Simulation summary

Tm(SeO₃)Cl (Pnma, #62); r2SCAN; static dielectric constant 8.3
Na₂SnO₃ (sodium stannate) (C2/c, #15); r2SCAN; vibrational free energy (50 K) 59 meV/atom; vibrational free energy (100 K) 58 meV/atom; vibrational free energy (200 K) 49 meV/atom; vibrational free energy (298 K) 33 meV/atom; vibrational free energy (600 K) -56 meV/atom; vibrational free energy (1000 K) -231 meV/atom
ordered Ga₀.₅Al₀.₅Te (P-6m2, #187); r2SCAN; refractive indices for light polarised (across c) 2.916; refractive indices for light polarised (along c) 2.524
KLiZnO₂ (C2/m, #12); r2SCAN; rms displacement along one axis at 298 K (K) 0.120 Å; rms displacement along one axis at 298 K (Li) 0.102 Å; rms displacement along one axis at 298 K (Zn) 0.085 Å; rms displacement along one axis at 298 K (O) 0.092 Å
Gd₃NbO₇ (P-1, #2); r2SCAN; vibrational free energy (50 K) 58 meV/atom; vibrational free energy (100 K) 56 meV/atom; vibrational free energy (200 K) 45 meV/atom; vibrational free energy (298 K) 26 meV/atom; vibrational free energy (600 K) -71 meV/atom; vibrational free energy (1000 K) -256 meV/atom
(VO)₂P₂O₇ (vanadyl pyrophosphate) (Pbcn, #60); r2SCAN+U; magnetic moment 0.00 μB/atom
zinc-blende ZnS (F-43m, #216), electrons as charge carriers; r2SCAN with spin–orbit coupling; Seebeck coefficient at 300 K (doping 1e+19 per cm³) -116 μV/K; Seebeck coefficient at 300 K (doping 1e+20 per cm³) -31 μV/K
Sm₂ThS₅ (Pnma, #62); r2SCAN; mean phonon frequency (Sm) 100 cm-1; mean phonon frequency (Th) 106 cm-1; mean phonon frequency (S) 228 cm-1
K2O2 (Cmce), holes; HSE06 with spin–orbit coupling (remark: The holes are so heavy that they may hop rather than move in bands, which the calculation assumes); highest power factor over relaxation time (300 K) 12 ×10¹⁰ W/(m K² s); highest power factor over relaxation time (600 K) 16 ×10¹⁰ W/(m K² s); highest power factor over relaxation time (900 K) 15 ×10¹⁰ W/(m K² s)
Lu₂Hf₂O₇ (lutetium hafnate) (C2/m, #12); r2SCAN; mean on site force constant (Lu) 249 N/m; mean on site force constant (Hf) 517 N/m; mean on site force constant (O) 217 N/m
ZnTiSb₂O₆ (P1, #1); r2SCAN (remark: without LO-TO splitting); highest zone-center phonon 757 cm-1
α-Zr₂N₂S; r2SCAN with spin–orbit coupling (remark: The undoped crystal's own electrons and holes change the coefficient by 10 μV/K or more up to 10¹⁸ per cm³ at 900 K, and the second set's often at heavier doping and lower temperature too. Those values hang on the gap, and on giving electrons and holes the same relaxation time. r2SCAN usually makes a gap too narrow. HSE06 gives these bands a gap of 1.42 eV); undoped Seebeck coefficient (a, 600 K) -287 μV/K; undoped Seebeck coefficient (a, 900 K) -237 μV/K; undoped Seebeck coefficient (c, 600 K) 288 μV/K; undoped Seebeck coefficient (c, 900 K) 190 μV/K
Mg6TiO8 (Fm-3m); r2SCAN; vibrational free energy (50 K) 74 meV/atom; vibrational free energy (100 K) 73 meV/atom; vibrational free energy (200 K) 69 meV/atom; vibrational free energy (298 K) 57 meV/atom; vibrational free energy (600 K) -12 meV/atom; vibrational free energy (1000 K) -159 meV/atom
BaTh(PO₄)₂ (C2/c, #15), at 600 K; r2SCAN; frequency below which heat is carried (50%) 47 cm-1; frequency below which heat is carried (90%) 547 cm-1
Ag₂ScGaS₄ (I-4, #82), at 300 K; r2SCAN; frequency below which heat is carried in 100 nm grains (50%) 35 cm-1; frequency below which heat is carried in 100 nm grains (90%) 167 cm-1
cristobalite-type BPO4 (I-4); r2SCAN; mean phonon frequency (B) 842 cm-1; mean phonon frequency (P) 671 cm-1; mean phonon frequency (O) 597 cm-1